[r2SCAN] MgMn3Ru3As4 (P-6m2), (11-20) surface, ending in As over MnRu: m_loc of the uppermost Mn sites = 3.60 μ_B
[r2SCAN+U] Tutton salt Rb2Mn(SO4)2·6H2O(10-2), H-terminated, with H and H beneath: m_loc of the uppermost Mn sites = 4.26 μ_B
[r2SCAN] Sc4In3Al (P4/mmm), (100) surface, ending in half a plane of Sc over In3Al: m_loc of the uppermost Sc sites = 0.48 μ_B
[r2SCAN] inverse spinel CuGa2O4(101) (Imma, orthorhombic), terminated by half a plane of Cu, with Ga beneath: m_loc of the uppermost Cu sites = 0.12 μ_B
[r2SCAN] Co2RhPt (P4/mmm), (111) surface, ending in Co2RhPt over Co2RhPt: m_loc of the uppermost Co sites = 2.22 μ_B, m_loc of the uppermost Rh sites = 0.96 μ_B, m_loc of the uppermost Pt sites = 0.37 μ_B
[r2SCAN+U] monoclinic SrCoF5(11-2) (C2/c, monoclinic), F-terminated, with F, F and Sr beneath: m_loc of the uppermost Co sites = 3.08 μ_B
[r2SCAN+U] triclinic Sr2Ni(SeO3)3(010) (P-1, triclinic), O-terminated, with SrSe beneath: m_loc of the uppermost Ni sites = 1.70 μ_B
[r2SCAN+U] orthorhombic YWO4(131) (Cmmm, orthorhombic), O-terminated, with YWO2 beneath: m_loc of the uppermost W sites = 0.36 μ_B
[r2SCAN] orthorhombic YCoSn(001) (Pnma, orthorhombic), Y-terminated, with Sn beneath: m_loc of the uppermost Co sites = 1.89 μ_B
[r2SCAN+U] triclinic MgFe(CO3)2(10-2) (P-1, triclinic), terminated by 2 O, with MgFeC2O2 beneath: m_loc of the uppermost Fe sites = 3.43 μ_B
[r2SCAN] rhombohedral GeVO2(0001) (R-3m, rhombohedral), terminated by half a plane of Ge, with O beneath: m_loc of the uppermost V sites = 1.30 μ_B
[r2SCAN] orthorhombic MnFeGa(100) (Pnma, orthorhombic), Mn-terminated, with Fe beneath: m_loc of the uppermost Mn sites = 3.86 μ_B, m_loc of the uppermost Fe sites = 2.75 μ_B
[r2SCAN] TiAl3-type VPd3(112), VPd3-terminated, with VPd3 beneath: m_loc of the uppermost V sites = 2.04 μ_B
[r2SCAN+rVV10] U(BH4)4 (Cmcm), (100) surface, ending in 2 H over H, B, H (out of 3 H) and 2 H: m_loc of the uppermost U sites = 1.58 μ_B
[r2SCAN+U] Co(BF4)F (C2/c), (110) surface, ending in F over BF: m_loc of the uppermost Co sites = 2.58 μ_B
[r2SCAN] cubic Co2ZrAl(110) (Fm-3m, cubic), Co2ZrAl-terminated, with Co2ZrAl beneath: m_loc of the uppermost Co sites = 1.40 μ_B
[r2SCAN] GdFeO3-type LaTiO3(001), terminated by 2 O, with O beneath: m_loc of the uppermost Ti sites = 0.38 μ_B
[r2SCAN+U] orthorhombic perovskite LaCrO3(100), terminated by 2 O, with La beneath: m_loc of the uppermost Cr sites = 2.26 μ_B
[r2SCAN] orthorhombic Cu2ZrF8(011) (I222, orthorhombic), F-terminated, with CuF beneath: m_loc of the uppermost Cu sites = 0.70 μ_B
[r2SCAN] tetragonal U2PtC2(001) (I4/mmm, tetragonal), terminated by half a plane of Pt, with U beneath: m_loc of the uppermost U sites = 1.50 μ_B
[r2SCAN] tetragonal V5As3(100) (I4/mcm, tetragonal), V-terminated, with As beneath: m_loc of the uppermost V sites = 1.78 μ_B
[r2SCAN] monoclinic GdMoO4Cl(001) (C2/m, monoclinic), Cl-terminated, with Gd, 2 O, O and Mo beneath: m_loc of the uppermost Gd sites = 6.85 μ_B
[r2SCAN] triclinic CuNbO3F(010) (P-1, triclinic), O-terminated, with Cu beneath: m_loc of the uppermost Cu sites = 0.67 μ_B
[r2SCAN] Co3Sn2 (Pnma), (001) surface, ending in Sn over 3 Co: m_loc of the uppermost Co sites = 1.79 μ_B
[r2SCAN+U] BaSrMn2O6 (P63/mmc), (10-12) surface, ending in half a plane of O over Mn: m_loc of the uppermost Mn sites = 2.28 μ_B
[r2SCAN] Co2HfAl (Fm-3m), (110) surface, ending in Co2HfAl over Co2HfAl: m_loc of the uppermost Co sites = 1.35 μ_B
[r2SCAN+U] Y2CoCrO6 (P21/c), (010) surface, ending in 2 O over Y: m_loc of the uppermost Cr sites = 2.28 μ_B
[r2SCAN] tetragonal Pr5GeSi2(101) (I4/mcm, tetragonal), terminated by half a plane of Pr, with Pr and Si beneath (remark: 4f moments left out): m_loc of the uppermost Pr sites = 0.31 μ_B
[r2SCAN] orthorhombic CaCo2Ga3(001) (Cmcm, orthorhombic), terminated by half a plane of Co, with CaGa3 beneath: m_loc of the uppermost Co sites = 1.69 μ_B
[r2SCAN] fct FePt(100), terminated by half a plane of Fe, with Pt beneath: m_loc of the uppermost Fe sites = 3.28 μ_B, m_loc of the uppermost Pt sites = 0.43 μ_B
[r2SCAN+U+rVV10] Sr2FeO3Br (P4/nmm), (001) surface, ending in Br over Sr: m_loc of the uppermost Fe sites = 3.76 μ_B
[r2SCAN+U] hematite (Fe2O3), (10-11) slab, O-terminated, with Fe beneath: m_loc of the uppermost Fe sites = 3.59 μ_B